{"compound": "the reaction TiCl3* → TiCl2* + Cl* on Si-terminated C54-TiSi2(111)", "method": "optB88-vdW//rev-vdW-DF2", "remark": "the same calculation in rev-vdW-DF2 missed its lab check; the saddle has no imaginary mode on a rigid slab; an earlier saddle may be higher; the saddle is mainly another motion than the bond's breaking", "activation barrier from the adsorbed reactant [eV]": 0.32}
{"compound": "reaction Ta(Cp)* → Ta(cyclo[CCHCHCHCH])* + H* on Al-terminated Al3Ta(110)", "method": "r2SCAN+rVV10//rev-vdW-DF2", "remark": "the same calculation in rev-vdW-DF2 missed its lab check", "activation barrier from the adsorbed reactant [eV]": 1.92}
{"compound": "the reaction cyclo[CCH2CH2CHCHCHCH2CH]* → cyclo[CCH2CHCHCHCHCH2CH]* + H* on Al-terminated θ-CuAl2(001)", "method": "RPBE//rev-vdW-DF2", "activation barrier from the adsorbed reactant [eV]": 1.34}
{"compound": "the reaction CH3CH(CH3)NC(CH2)NCH(CH3)CH3* → CH3CH(CH3)NC(CH2)NC(CH3)CH3* + H* on Ni/Si-terminated NiSi(111)", "method": "rev-vdW-DF2", "remark": "this method missed its lab check; the barrier may be too low, as DFT didn't follow the whole path", "activation barrier from the adsorbed reactant [eV]": 1.19}
{"compound": "the reaction SiCl2F2* → SiCl2F* + F* on Si-terminated tetragonal WSi2(112)", "method": "RPBE//rev-vdW-DF2", "remark": "the reactant is unbound in this method, so this means little", "activation barrier from the adsorbed reactant [eV]": 1.44}
{"compound": "surface reaction cyclo[C(CH2CH3)CH2CH2CHCHCH](ads) → cyclo[C(CH2CH3)CH2CHCHCHCH](ads) + H(ads) on Ru(10-15)", "method": "RPBE//rev-vdW-DF2", "activation barrier from the adsorbed reactant [eV]": 0.46, "energy of the transition state relative to the gas-phase reactant [eV]": -0.94}
{"compound": "CH3N_ads → CH2N_ads + H_ads on silicon-terminated Mo3Si(110)", "method": "rev-vdW-DF2", "remark": "this method missed its lab check", "activation barrier from the adsorbed reactant [eV]": 0.88}
{"compound": "the reaction Ir(CH3C(O)CC(CH3)O)(C2H4)2* → Ir(C2H4)2* + CH3C(O)CC(CH3)O* on Ir(211)", "method": "rev-vdW-DF2", "remark": "this method missed its lab check", "activation barrier from the adsorbed reactant [eV]": 0.28}
{"compound": "the reaction cyclo[CH(SiI)CHCHCHCH]* → cyclo[CH(Si)CHCHCHCH]* + I* on Co/Si-terminated CoSi(100)", "method": "RPBE//rev-vdW-DF2", "activation barrier from the adsorbed reactant [eV]": 0.51}
{"compound": "reaction AlH(Me-amd)* → AlH* + Me-amd* on Al-terminated RuAl(100)", "system": "Me-amd: N,N'-dimethylacetamidinate", "method": "rev-vdW-DF2", "remark": "this method missed its lab check", "activation barrier from the adsorbed reactant [eV]": 0.19}
{"compound": "the reaction Al(CH3CH(CH2)CH3)2(Me-amd)* → Al(CH3CH(CH2)CH3)2* + Me-amd* on Al/Ni-terminated NiAl(110)", "system": "Me-amd: N,N'-dimethylacetamidinate", "method": "r2SCAN+rVV10//rev-vdW-DF2", "remark": "the same calculation in rev-vdW-DF2 missed its lab check", "activation barrier from the adsorbed reactant [eV]": 0.12, "energy of the transition state relative to the gas-phase reactant [eV]": -1.55}
{"compound": "the reaction CN* → C* + N* on Si-terminated hexagonal MoSi2(10-11)", "method": "r2SCAN+rVV10//rev-vdW-DF2", "remark": "the same calculation in rev-vdW-DF2 missed its lab check; the surface itself rearranges; a much lower path may exist", "activation barrier from the adsorbed reactant [eV]": 2.07}
{"compound": "NH2N(ad) → NHN(ad) + H(ad) on β-Mo2N(001) (Mo/N-terminated)", "method": "optB88-vdW//rev-vdW-DF2", "remark": "the same calculation in rev-vdW-DF2 missed its lab check", "activation barrier from the adsorbed reactant [eV]": 0.76}
{"compound": "dissociation of adsorbed OCHNCHO into adsorbed CHNCHO and O on Cu(111)", "method": "RPBE//rev-vdW-DF2", "activation barrier from the adsorbed reactant [eV]": 2.44}
{"compound": "C2H4_ads → CH2CH_ads + H_ads on silicon-terminated TaSi2(10-12)", "method": "r2SCAN+rVV10//rev-vdW-DF2", "remark": "the same calculation in rev-vdW-DF2 missed its lab check", "activation barrier from the adsorbed reactant [eV]": 0.82, "energy of the transition state relative to the gas-phase reactant [eV]": -0.46}
{"compound": "ZnF* → Zn* + F* on W(110)", "method": "RPBE//rev-vdW-DF2", "activation barrier from the adsorbed reactant [eV]": 0.02}
{"compound": "dissociation of adsorbed MoO(C2H5)Cl3 into adsorbed MoO(C2H4)Cl3 and H on Mo(110)", "method": "rev-vdW-DF2", "remark": "this method missed its lab check; only an estimate, as no saddle converged", "activation barrier from the adsorbed reactant [eV]": 0.02}
{"compound": "the reaction N2* → 2 N* on Si-terminated MnP-type RhSi(011) (axes b < a < c)", "method": "RPBE//rev-vdW-DF2", "remark": "a much lower path may exist", "activation barrier from the adsorbed reactant [eV]": 3.56, "energy of the transition state relative to the gas-phase reactant [eV]": 3.61}
{"compound": "SiCl3I(ads) → SiCl2I(ads) + Cl(ads) on Si-terminated PtSi(011) (axes b < a < c)", "method": "r2SCAN+rVV10//rev-vdW-DF2", "remark": "the same calculation in rev-vdW-DF2 missed its lab check; further bonds break past the saddle", "activation barrier from the adsorbed reactant [eV]": 0.46, "energy of the transition state relative to the gas-phase reactant [eV]": -0.07}
{"compound": "reaction Ti(CH3CH(CH3)O)2* → Ti(CH3CH(CH3)O)* + CH3CH(CH3)O* on N/Ti-terminated TiN(100)", "method": "rev-vdW-DF2", "remark": "this method missed its lab check", "activation barrier from the adsorbed reactant [eV]": 2.13}
{"compound": "the reaction SiH2F* → SiH2* + F* on Si-terminated NbSi2(10-12)", "method": "optB88-vdW//rev-vdW-DF2", "remark": "the same calculation in rev-vdW-DF2 missed its lab check; the surface itself rearranges", "activation barrier from the adsorbed reactant [eV]": 0.31}
{"compound": "the reaction AlH(N(CH3)2)* → Al(N(CH3)2)* + H* on Al/Co-terminated CoAl(110)", "method": "RPBE//rev-vdW-DF2", "activation barrier from the adsorbed reactant [eV]": 0.03}
{"compound": "reaction SiH* → H* + Si* on Si-terminated HfSi(210) (axes b < c < a)", "method": "RPBE//rev-vdW-DF2", "activation barrier from the adsorbed reactant [eV]": 0.35}
{"compound": "TiCl4_ads → TiCl3_ads + Cl_ads on aluminum-terminated Al3Ti(110)", "method": "rev-vdW-DF2", "remark": "this method missed its lab check", "activation barrier from the adsorbed reactant [eV]": 0.56, "energy of the transition state relative to the gas-phase reactant [eV]": -1.78}